Relaxed structures from a DFT study of a Si vacancy near the interface of SiO2 on Si(111)

They can include metastable forms and reference structures, such as a clean host or a free molecule. Learned potentials proposed many of the starting structures, and made any amorphous part.

A periodic cell (H6O85Si181, charge -2), relaxed in HSE06:
272
Lattice="11.5491 0 0 0 13.3358 0 -0.2515 0.7446 30.4363" pbc="T T T"
Si 9.57 3.603 0.577
Si 7.636 0.198 0.683
Si 11.472 0.272 0.725
Si 9.613 10.246 0.702
Si 5.63 10.319 0.716
Si 3.805 0.381 0.821
Si 1.985 3.444 0.785
Si 0.059 6.882 0.756
Si 3.8 6.911 0.782
Si 1.886 10.26 0.768
Si 5.704 3.588 0.868
Si 7.65 6.837 0.888
Si 7.677 2.455 1.438
Si 7.617 9.153 1.387
Si 11.486 2.495 1.474
Si 1.931 5.709 1.524
Si 9.643 5.781 1.516
Si 11.519 9.118 1.517
Si 1.878 12.507 1.479
Si 5.7 12.509 1.534
Si 9.568 12.46 1.499
Si 3.787 9.133 1.565
Si 5.709 5.795 1.655
Si 3.847 2.488 1.797
Si 7.683 2.455 3.827
Si 7.654 9.137 3.791
Si 11.501 2.476 3.852
Si 1.92 5.75 3.893
Si 9.634 5.77 3.878
Si 3.819 9.122 3.912
Si 11.511 9.117 3.869
Si 1.878 12.482 3.852
Si 5.722 12.48 3.889
Si 9.578 12.464 3.856
Si 5.764 5.777 3.996
Si 3.822 2.469 4.086
Si 9.583 1.35 4.642
Si 9.572 8.012 4.628
Si 7.652 11.345 4.634
Si 11.503 11.35 4.634
Si 1.851 1.347 4.705
Si 5.776 1.349 4.71
Si 7.732 4.648 4.723
Si -0.015 4.67 4.698
Si 1.885 7.993 4.65
Si 5.762 8.026 4.683
Si 3.794 11.36 4.667
Si 3.831 4.7 4.779
Si 9.592 1.354 6.996
Si -0.006 4.646 7.047
Si 1.889 7.995 7.005
Si 5.777 8.006 7.04
Si 9.589 8.002 7.002
Si -0.051 11.348 6.99
Si 7.659 11.348 6.997
Si 3.799 11.357 7.026
Si 5.76 1.343 7.054
Si 1.84 1.356 7.062
Si 7.816 4.602 7.122
Si 3.848 4.677 7.104
Si 7.674 0.227 7.807
Si 11.461 0.214 7.819
Si 3.792 0.253 7.804
Si 5.811 3.575 7.814
Si -0.034 6.886 7.796
Si 3.828 6.916 7.804
Si 7.696 6.858 7.826
Si 1.858 10.226 7.765
Si 5.736 10.24 7.796
Si 9.578 10.229 7.782
Si 1.914 3.581 7.87
Si 9.757 3.462 8.04
Si 11.255 0.533 10.144
Si 3.82 6.945 10.145
Si 9.557 10.247 10.147
Si 1.795 10.329 10.113
Si 3.729 0.291 10.167
Si 1.642 3.531 10.203
Si 5.84 3.552 10.152
Si 7.769 6.79 10.188
Si -0.025 6.899 10.159
Si 5.73 10.239 10.151
Si 7.599 13.575 10.161
Si 10.312 3.042 10.539
Si 3.765 2.57 10.834
Si 1.684 12.611 10.826
Si 7.878 2.458 10.892
Si 9.734 5.559 10.91
Si 1.918 5.773 10.872
Si 5.748 5.787 10.902
Si -0.082 9.13 10.932
Si 7.669 9.077 10.914
Si 3.748 9.194 10.862
Si 5.666 12.476 10.924
Si 9.508 12.472 10.93
Si 11.206 2.632 12.914
Si 7.596 2.457 13.218
Si 3.727 2.558 13.176
Si 1.845 5.821 13.233
Si 9.575 5.867 13.229
Si 3.725 9.19 13.198
Si 1.75 12.521 13.168
Si 5.675 5.805 13.258
Si 7.613 9.185 13.27
Si 11.423 9.156 13.307
Si 5.653 12.511 13.287
Si 9.457 12.524 13.305
Si 1.673 1.497 13.621
Si 7.653 4.704 13.914
Si 5.66 8.064 13.923
Si 5.632 1.434 13.99
Si -0.093 4.712 14.01
Si 1.837 8.039 14.011
Si 3.689 11.408 13.983
Si 11.382 11.403 14.027
Si 9.521 1.431 14.093
Si 3.735 4.743 14.14
Si 9.481 8.042 14.125
Si 7.548 11.382 14.155
Si 1.785 1.431 15.934
Si 7.656 4.682 16.231
Si 5.652 8.073 16.241
Si 5.648 1.44 16.333
Si 3.669 11.387 16.337
Si -0.057 4.732 16.358
Si 1.853 8.054 16.362
Si 11.329 11.391 16.385
Si 9.547 1.427 16.483
Si 9.432 7.983 16.521
Si 3.736 4.756 16.582
Si 7.502 11.359 16.575
Si 3.662 13.664 16.88
Si 0.021 13.655 17.007
Si 1.781 3.472 17.102
Si 5.755 3.667 17.132
Si 7.405 6.814 17.143
Si -0.075 6.96 17.137
Si 1.71 10.284 17.055
Si 7.547 13.667 17.146
Si 9.576 3.694 17.215
Si 5.505 10.197 17.238
Si 3.817 7.073 17.281
Si 9.448 10.205 17.296
H 3.506 13.761 18.35
O 0.566 0.456 18.575
O 1.563 2.974 18.685
O 6.869 6.489 18.702
O 1.568 10.242 18.695
O 7.386 0.52 18.784
O 6.077 3.901 18.752
O 9.694 3.907 18.864
O 4.099 7.472 18.896
O 5.212 9.883 18.864
O 9.53 10.018 18.956
Si 1.212 1.618 19.491
Si 0.131 6.802 19.454
Si 6.522 5.189 19.63
H 1.136 5.777 19.835
Si 4.526 8.755 19.825
O 10.216 6.279 20.009
Si 1.599 9.549 20.13
O 7.935 11.695 20.146
Si 8.01 13.302 20.143
Si 9.485 4.828 20.183
O 0.68 8.19 20.193
O 2.531 1.077 20.261
O 9.536 13.781 20.308
O 7.893 4.916 20.441
Si 8.88 10.408 20.378
O 3.135 9.226 20.517
O 0.129 1.893 20.661
O 5.29 5.39 20.683
O 7.974 9.248 21.039
O 5.517 8.516 21.114
O 1.077 10.627 21.2
O 7.214 0.542 21.393
Si 10.642 0.892 21.386
O 4.756 1.388 21.548
O 10.103 4.17 21.507
O 10.023 10.728 21.457
Si 3.158 1.46 21.686
H 1.413 7.263 21.851
O -0.157 12.899 21.914
Si 6.706 9.155 22.037
Si -0.134 11.288 22.017
O 2.71 2.958 22.12
Si 5.182 5.518 22.289
Si 6.033 0.896 22.387
O 10.019 1.778 22.599
O 6.309 10.61 22.627
O 6.636 6.076 22.688
O 1.309 6.816 22.694
Si 10.417 3.343 22.839
O 3.944 6.461 22.782
O 2.647 13.777 22.847
O 5.099 4.116 23.092
O 0.41 3.424 23.212
O 5.617 12.976 23.281
O 6.576 2.018 23.395
O 7.109 8.386 23.426
Si 1.971 3.393 23.5
Si 2.54 6.352 23.617
O 0.032 10.853 23.55
Si 6.057 11.569 23.893
Si 7.039 6.882 24.011
O 9.675 3.978 24.111
O 2.419 4.813 24.053
Si 5.977 3.287 24.161
Si 2.27 0.715 24.404
O 2.335 2.306 24.64
O 8.434 6.311 24.63
O 0.756 13.604 24.679
O 7.217 4.062 24.814
O 4.828 11.078 24.809
O 7.344 11.748 24.875
H 9.865 13.117 24.913
O 2.39 7.134 25.037
Si 0.733 10.585 24.968
O 2.311 10.899 24.96
Si 8.651 4.746 25.063
O 5.825 6.631 25.075
O 0.609 9.036 25.331
O 5.017 2.867 25.387
O 3.312 13.267 25.357
Si 3.556 11.684 25.596
Si 11.125 13.069 25.65
O 0.016 11.552 26.046
Si 1.474 7.922 26.107
Si 7.547 11.963 26.472
O 9.111 4.629 26.61
Si 5.753 6.272 26.658
O 8.944 11.282 26.923
O 7.527 13.526 26.867
Si 5.105 3.257 26.953
O 5.816 4.71 27.047
O 0.338 7.121 26.966
O 11 13.963 26.974
O 7.057 7.024 27.193
O 2.466 8.55 27.23
O 3.777 11.466 27.186
O 4.382 6.796 27.288
O 6.367 11.241 27.27
O 3.661 3.32 27.638
O 5.944 2.127 27.726
O 8.509 2.397 27.801
O 10.955 3.144 27.809
O 10.64 9.36 27.819
O 1.597 1.782 27.947
Si 9.441 3.698 27.9
Si 7.324 1.346 27.98
O 4.879 9.23 28.02
Si 5.02 10.831 28.019
Si 0.001 1.659 28.072
O 9.483 7.04 28.118
Si 10.922 7.774 28.099
Si 3.77 8.066 28.054
Si 9.323 10.26 28.119
Si 7.989 7.617 28.333
O 8.083 9.226 28.275
Si 2.716 2.632 28.742
O 9.241 4.407 29.344
O 7.336 0.749 29.473
O 11.126 1.081 29.513
O 9.488 11.088 29.487
O 5.09 11.33 29.54
O 2.013 3.808 29.621
O 0.031 7.595 29.552
O 3.443 7.668 29.569
O 3.533 1.566 29.653
O 7.304 7.214 29.716
H 1.661 10.962 29.712
H 5.291 4.365 29.824

A periodic cell (H6O85Si181, charge -2), relaxed in HSE06:
272
Lattice="11.5491 0 0 0 13.3358 0 -0.2515 0.7446 30.4363" pbc="T T T"
Si 9.548 3.605 0.6
Si 7.617 0.223 0.721
Si 5.608 10.339 0.705
Si 9.587 10.274 0.723
Si 11.445 0.294 0.753
Si 3.786 0.396 0.829
Si 1.956 3.453 0.814
Si 0.022 6.885 0.78
Si 3.761 6.901 0.807
Si 1.848 10.276 0.753
Si 5.698 3.595 0.906
Si 7.627 6.84 0.906
Si 7.591 9.164 1.376
Si 7.669 2.47 1.506
Si 11.456 2.511 1.528
Si 3.756 9.146 1.529
Si 11.488 9.13 1.516
Si 1.854 12.521 1.477
Si 5.677 12.522 1.544
Si 1.877 5.711 1.575
Si 9.613 5.779 1.56
Si 9.546 12.492 1.553
Si 5.686 5.804 1.683
Si 3.826 2.5 1.811
Si 7.623 9.154 3.777
Si 1.847 12.502 3.847
Si 7.678 2.483 3.905
Si 11.447 2.506 3.922
Si 9.591 5.765 3.932
Si 3.777 9.14 3.875
Si 11.471 9.134 3.864
Si 5.695 12.499 3.895
Si 9.55 12.534 3.928
Si 1.823 5.744 3.955
Si 5.742 5.79 4.028
Si 3.793 2.486 4.096
Si 1.849 8.011 4.63
Si 9.534 8.025 4.625
Si 3.761 11.375 4.649
Si 7.627 11.359 4.624
Si 11.473 11.367 4.627
Si 1.819 1.366 4.705
Si 5.75 1.367 4.72
Si 5.715 8.055 4.654
Si 9.558 1.415 4.829
Si 3.78 4.727 4.756
Si 7.701 4.663 4.835
Si 11.44 4.664 4.869
Si 1.856 8.026 6.976
Si 9.546 8.018 6.995
Si 5.714 8.054 6.999
Si 3.768 11.386 7.007
Si 7.629 11.352 6.976
Si 11.475 11.364 6.975
Si 1.816 1.369 7.056
Si 5.745 1.367 7.057
Si 3.781 4.71 7.063
Si 9.552 1.528 7.254
Si 7.798 4.615 7.267
Si 11.335 4.619 7.283
Si 1.84 10.246 7.748
Si 7.665 0.22 7.778
Si 11.435 0.226 7.793
Si 3.777 0.276 7.788
Si 1.844 3.617 7.794
Si 5.727 3.617 7.768
Si -0.055 6.918 7.768
Si 3.784 6.941 7.771
Si 7.61 6.913 7.783
Si 9.554 10.245 7.761
Si 5.698 10.27 7.771
Si 9.564 3.569 8.909
Si -0.08 0.259 10.131
Si 7.609 0.256 10.109
Si 1.848 3.576 10.121
Si 5.741 3.573 10.093
Si 3.783 6.923 10.113
Si 7.655 6.946 10.13
Si 11.459 6.953 10.111
Si 1.834 10.247 10.097
Si 5.701 10.273 10.122
Si 9.555 10.278 10.124
Si 3.774 0.272 10.15
Si 7.804 2.551 10.574
Si 11.304 2.575 10.56
Si 9.566 5.656 10.612
Si 3.804 2.525 10.87
Si 1.844 5.815 10.867
Si 5.71 5.802 10.867
Si 3.766 9.15 10.857
Si -0.087 9.151 10.926
Si 7.631 9.169 10.897
Si 1.839 12.459 10.868
Si 5.699 12.484 10.915
Si 9.524 12.496 10.918
Si 7.713 2.507 12.99
Si 11.395 2.538 12.972
Si 9.575 5.803 13.016
Si 3.811 2.54 13.198
Si 1.866 5.821 13.222
Si 5.69 5.8 13.222
Si 3.759 9.169 13.193
Si 7.64 9.178 13.247
Si 1.823 12.458 13.202
Si -0.105 9.141 13.293
Si 5.703 12.5 13.268
Si 9.5 12.504 13.285
Si 1.814 1.418 13.699
Si 7.682 4.695 13.834
Si 5.772 1.445 13.894
Si -0.088 4.704 13.911
Si 5.693 8.05 13.907
Si 9.565 1.428 13.99
Si 1.863 8.039 14.014
Si 9.507 7.973 14.03
Si 3.762 11.376 14.002
Si 11.418 11.381 14.031
Si 3.762 4.735 14.125
Si 7.589 11.367 14.142
Si 1.883 1.383 15.993
Si 7.692 4.671 16.162
Si 5.683 8.057 16.223
Si 5.748 1.442 16.251
Si -0.038 4.714 16.274
Si 3.729 11.369 16.347
Si 9.601 1.432 16.397
Si 9.467 7.947 16.447
Si 1.878 8.049 16.369
Si 11.363 11.375 16.386
Si 3.763 4.743 16.565
Si 7.538 11.345 16.555
Si 3.787 13.647 16.885
Si 0.06 13.643 16.987
Si 1.799 3.463 17.078
Si 5.798 3.659 17.087
Si 7.442 6.795 17.098
Si -0.052 6.925 17.102
Si 1.755 10.29 17.063
Si 7.618 13.658 17.102
Si 9.606 3.689 17.167
Si 5.549 10.17 17.24
Si 3.85 7.057 17.266
Si 9.473 10.172 17.256
H 3.722 13.77 18.362
O 0.542 0.476 18.574
O 7.467 0.529 18.739
O 1.528 2.998 18.666
O 6.117 3.889 18.708
O 6.914 6.463 18.66
O 1.638 10.312 18.702
O 9.725 3.904 18.818
O 4.149 7.44 18.878
O 5.254 9.852 18.862
O 9.509 9.978 18.916
Si 0.166 6.808 19.429
Si 1.203 1.638 19.48
Si 6.556 5.173 19.597
H 1.213 5.832 19.812
Si 4.547 8.726 19.815
O 10.268 6.251 20.008
O 0.611 8.264 20.06
Si 1.616 9.544 20.108
O 7.961 11.698 20.122
Si 8.032 13.306 20.122
O 2.541 1.104 20.226
Si 9.518 4.808 20.152
Si 8.891 10.397 20.344
O 9.551 13.785 20.333
O 7.927 4.903 20.41
O 3.146 9.185 20.483
O 0.146 1.892 20.678
O 5.33 5.368 20.662
O 7.987 9.25 21.03
O 5.534 8.495 21.113
O 1.117 10.61 21.208
O 7.195 0.55 21.346
Si 10.665 0.882 21.403
O 10.056 10.714 21.401
O 4.748 1.39 21.543
O 10.105 4.133 21.485
Si 3.15 1.466 21.666
O -0.136 12.882 21.913
Si 6.721 9.142 22.029
Si -0.113 11.269 21.995
O 2.704 2.962 22.109
Si 5.202 5.493 22.27
Si 6.029 0.886 22.367
O 10.056 1.764 22.627
O 1.43 6.862 22.595
O 6.327 10.592 22.629
O 6.65 6.052 22.69
Si 10.424 3.34 22.836
O 3.966 6.434 22.776
O 2.624 13.781 22.821
H 0.642 7.264 22.959
O 5.113 4.089 23.07
O 0.414 3.474 23.211
O 5.616 12.954 23.244
O 6.569 1.989 23.402
O 7.132 8.366 23.414
Si 1.975 3.398 23.493
O 0.016 10.817 23.532
Si 2.572 6.35 23.622
Si 6.056 11.56 23.885
Si 7.042 6.868 24.009
O 9.671 3.982 24.101
O 2.445 4.809 24.053
Si 5.974 3.267 24.16
Si 2.258 0.707 24.385
O 2.322 2.299 24.625
O 8.434 6.298 24.637
O 0.748 13.591 24.68
O 7.215 4.042 24.811
O 4.816 11.068 24.787
O 2.297 10.889 24.95
O 7.329 11.759 24.882
H 9.854 13.134 24.938
O 2.371 7.131 25.04
Si 0.719 10.575 24.953
Si 8.644 4.73 25.068
O 5.826 6.634 25.074
O 0.602 9.017 25.31
O 3.307 13.255 25.328
O 5.005 2.876 25.39
Si 3.547 11.673 25.578
Si 11.121 13.065 25.663
O -0.005 11.534 26.03
Si 1.466 7.923 26.125
Si 7.521 11.948 26.486
O 9.1 4.62 26.616
Si 5.744 6.288 26.662
O 8.922 11.273 26.938
O 7.478 13.502 26.913
Si 5.089 3.271 26.959
O 5.805 4.724 27.046
O 0.322 7.133 26.979
O 11.019 13.94 27
O 7.035 7.055 27.205
O 2.452 8.552 27.244
O 6.344 11.184 27.249
O 3.764 11.455 27.168
O 4.369 6.815 27.283
O 3.645 3.343 27.649
O 5.926 2.14 27.732
O 8.495 2.385 27.783
O 10.938 3.138 27.804
O 10.624 9.369 27.846
Si 9.423 3.686 27.91
Si 7.299 1.35 28.002
O 1.587 1.796 27.969
Si 4.996 10.832 28.028
Si -0.007 1.661 28.092
O 9.463 7.044 28.11
Si 10.901 7.779 28.118
Si 3.743 8.054 28.089
O 4.834 9.234 28.103
Si 9.307 10.272 28.151
O 8.076 9.232 28.331
Si 7.974 7.621 28.355
Si 2.702 2.656 28.761
O 9.219 4.383 29.36
O 7.321 0.792 29.507
O 11.101 1.111 29.538
O 9.471 11.126 29.503
O 5.085 11.387 29.527
O 1.986 3.821 29.644
O -0.003 7.583 29.573
O 3.397 7.608 29.586
O 3.528 1.591 29.663
O 7.301 7.192 29.735
H 1.605 10.991 29.696
H 5.315 4.355 29.857

A periodic cell (H6O85Si181, charge -3, net moment 1 μB), relaxed in HSE06:
272
Lattice="11.5491 0 0 0 13.3358 0 -0.2515 0.7446 30.4363" pbc="T T T"
Si 9.561 3.607 0.578
Si 7.626 0.202 0.681
Si 11.46 0.276 0.728
Si 9.602 10.25 0.703
Si 5.621 10.324 0.722
Si 3.794 0.385 0.822
Si 1.973 3.447 0.784
Si 0.047 6.889 0.757
Si 3.783 6.92 0.77
Si 1.873 10.267 0.767
Si 5.692 3.591 0.862
Si 7.637 6.844 0.883
Si 7.666 2.458 1.436
Si 7.607 9.158 1.391
Si 11.475 2.499 1.478
Si 1.919 5.714 1.521
Si 9.63 5.788 1.513
Si 11.508 9.124 1.52
Si 1.866 12.513 1.482
Si 5.69 12.515 1.537
Si 9.557 12.463 1.501
Si 5.687 5.805 1.634
Si 3.774 9.139 1.563
Si 3.835 2.493 1.797
Si 7.673 2.463 3.827
Si 7.643 9.143 3.795
Si 11.487 2.483 3.859
Si 1.901 5.755 3.891
Si 9.615 5.776 3.875
Si 3.805 9.13 3.91
Si 11.499 9.125 3.872
Si 1.866 12.491 3.855
Si 5.712 12.488 3.893
Si 9.567 12.473 3.86
Si 5.732 5.79 3.971
Si 3.809 2.475 4.087
Si 1.873 7.997 4.649
Si 9.561 8.017 4.63
Si 7.643 11.351 4.636
Si 11.493 11.358 4.64
Si 1.838 1.354 4.71
Si 5.766 1.356 4.712
Si 9.572 1.358 4.657
Si -0.034 4.679 4.703
Si 7.694 4.668 4.692
Si 5.745 8.032 4.678
Si 3.783 11.368 4.667
Si 3.811 4.706 4.78
Si 9.588 1.386 7.014
Si 1.878 8.001 7.005
Si 5.763 8.013 7.037
Si 9.579 8.008 7.004
Si -0.057 11.37 6.998
Si 3.791 11.366 7.027
Si 7.654 11.356 7
Si 1.827 1.363 7.068
Si 5.755 1.351 7.056
Si -0.046 4.646 7.052
Si 7.786 4.617 7.074
Si 3.821 4.674 7.109
Si 7.677 0.238 7.807
Si 11.453 0.23 7.846
Si 3.785 0.262 7.806
Si 5.796 3.585 7.81
Si -0.043 6.887 7.795
Si 3.816 6.917 7.801
Si 7.68 6.863 7.816
Si 1.852 10.232 7.766
Si 5.728 10.248 7.792
Si 9.575 10.237 7.782
Si 1.88 3.585 7.881
Si 9.684 3.51 8.042
Si 3.818 6.92 10.144
Si 1.818 10.305 10.117
Si 5.728 10.252 10.148
Si 9.562 10.254 10.15
Si 3.738 0.295 10.172
Si 7.627 0.256 10.16
Si 11.319 0.531 10.183
Si 1.614 3.509 10.221
Si 5.843 3.53 10.154
Si 7.759 6.807 10.183
Si -0.036 6.898 10.158
Si 10.371 3.071 10.514
Si 3.759 2.582 10.826
Si 1.71 12.574 10.824
Si 7.91 2.489 10.853
Si 9.706 5.563 10.873
Si 1.904 5.76 10.869
Si 5.75 5.771 10.887
Si -0.075 9.126 10.924
Si 7.664 9.088 10.899
Si 3.762 9.168 10.856
Si 5.684 12.492 10.91
Si 9.541 12.482 10.921
Si 11.274 2.59 12.901
Si 7.634 2.45 13.189
Si 3.75 2.544 13.174
Si 1.852 5.813 13.233
Si 5.69 5.792 13.247
Si 9.594 5.85 13.202
Si 3.742 9.176 13.194
Si 1.778 12.507 13.169
Si 11.437 9.148 13.302
Si 7.628 9.175 13.258
Si 5.676 12.508 13.274
Si 9.479 12.522 13.297
Si 1.71 1.475 13.661
Si 7.674 4.692 13.898
Si 5.677 8.05 13.912
Si 5.668 1.433 13.974
Si -0.079 4.68 13.99
Si 1.851 8.032 14.014
Si 3.718 11.396 13.971
Si 11.402 11.395 14.022
Si 9.562 1.431 14.079
Si 3.749 4.731 14.13
Si 9.496 8.023 14.109
Si 7.569 11.373 14.139
Si 1.831 1.404 15.967
Si 7.678 4.672 16.217
Si 5.667 8.058 16.231
Si 5.676 1.429 16.32
Si -0.036 4.718 16.339
Si 3.698 11.374 16.321
Si 1.862 8.049 16.37
Si 11.35 11.382 16.382
Si 9.57 1.417 16.474
Si 9.452 7.972 16.506
Si 3.754 4.743 16.574
Si 7.516 11.348 16.559
Si 3.707 13.64 16.906
Si 0.04 13.645 17.01
Si 1.798 3.461 17.101
Si 5.779 3.657 17.12
Si 7.425 6.804 17.127
Si -0.064 6.938 17.134
Si 1.738 10.288 17.056
Si 7.572 13.656 17.136
Si 9.599 3.685 17.205
Si 5.523 10.179 17.231
Si 3.831 7.058 17.27
Si 9.461 10.195 17.278
H 3.589 13.707 18.382
O 0.561 13.788 18.592
O 1.569 2.977 18.694
O 6.103 3.89 18.745
O 6.893 6.483 18.694
O 1.637 10.308 18.7
O 7.399 0.502 18.779
O 9.718 3.912 18.859
O 4.124 7.45 18.888
O 5.226 9.867 18.861
O 9.519 10.021 18.945
Si 1.216 1.619 19.49
Si 0.151 6.832 19.453
Si 6.546 5.182 19.614
Si 4.529 8.737 19.813
H 1.19 5.853 19.852
O 10.249 6.279 20.034
O 0.597 8.284 20.1
Si 1.609 9.559 20.112
Si 8.017 13.302 20.142
Si 9.507 4.833 20.174
O 7.948 11.696 20.179
O 2.538 1.077 20.261
O 9.54 13.79 20.317
O 7.914 4.919 20.437
Si 8.89 10.402 20.372
O 3.136 9.198 20.502
O 0.145 1.895 20.676
O 5.312 5.377 20.673
O 7.987 9.245 21.046
O 5.523 8.505 21.11
O 1.114 10.642 21.202
O 7.216 0.553 21.388
Si 10.652 0.892 21.389
O 10.049 10.708 21.442
O 10.108 4.166 21.508
O 4.758 1.397 21.559
Si 3.159 1.459 21.684
O -0.155 12.896 21.919
Si 6.708 9.147 22.027
Si -0.114 11.285 21.998
O 2.706 2.955 22.125
Si 5.196 5.499 22.274
Si 6.037 0.893 22.386
O 10.036 1.774 22.611
O 1.417 6.846 22.592
O 6.308 10.597 22.629
O 6.646 6.058 22.69
Si 10.419 3.342 22.837
O 3.961 6.437 22.781
O 2.648 13.777 22.847
H 0.641 7.279 22.944
O 5.112 4.096 23.078
O 0.41 3.451 23.226
O 5.615 12.966 23.268
O 6.581 2 23.413
O 7.114 8.376 23.42
Si 1.972 3.392 23.502
O 0.038 10.84 23.536
Si 2.564 6.346 23.615
Si 6.056 11.562 23.887
Si 7.037 6.875 24.006
O 9.671 3.98 24.108
O 2.436 4.808 24.056
Si 5.978 3.276 24.161
Si 2.268 0.711 24.403
O 2.323 2.302 24.643
O 8.435 6.307 24.628
O 0.757 13.59 24.68
O 7.213 4.056 24.819
O 4.827 11.075 24.808
O 7.341 11.749 24.87
H 9.864 13.111 24.907
O 2.38 7.135 25.028
Si 0.734 10.583 24.954
O 2.312 10.892 24.967
Si 8.647 4.74 25.064
O 5.822 6.629 25.069
O 0.609 9.02 25.291
O 5.007 2.868 25.383
O 3.311 13.263 25.355
Si 3.558 11.682 25.597
Si 11.122 13.06 25.648
O 0.009 11.537 26.035
Si 1.479 7.931 26.107
Si 7.544 11.973 26.467
O 9.111 4.63 26.608
Si 5.747 6.272 26.653
O 8.944 11.295 26.918
O 7.521 13.537 26.856
Si 5.091 3.256 26.951
O 5.798 4.711 27.043
O 0.342 7.135 26.964
O 10.998 13.95 26.974
O 7.055 7.015 27.186
O 2.474 8.575 27.208
O 3.777 11.469 27.186
O 4.376 6.808 27.277
O 6.366 11.253 27.267
O 3.645 3.318 27.631
O 5.931 2.126 27.721
O 8.494 2.405 27.795
O 10.945 3.134 27.796
O 10.636 9.367 27.801
O 1.588 1.779 27.944
Si 9.435 3.697 27.901
Si 7.313 1.349 27.979
Si 3.77 8.08 28.046
O 4.887 9.236 28.009
Si 5.022 10.839 28.022
Si -0.007 1.652 28.072
O 9.481 7.047 28.103
Si 10.918 7.784 28.098
Si 9.317 10.266 28.11
O 8.078 9.229 28.242
Si 7.986 7.621 28.322
Si 2.704 2.631 28.743
O 9.241 4.411 29.339
O 7.327 0.746 29.466
O 11.113 1.08 29.511
O 0.023 7.609 29.548
O 9.477 11.083 29.481
O 5.088 11.334 29.539
O 3.524 1.567 29.649
O 1.999 3.808 29.615
O 3.418 7.686 29.551
O 7.301 7.229 29.705
H 1.646 10.971 29.709
H 5.278 4.357 29.816
